Simulation summary

[DFT-HSE06] Ge4Si in I41/amd: theoretical band gap = 0.94 eV [measured: Ge0.8Si0.2 (alloy, Fd-3m): band gap = 0.86 eV (single crystal)]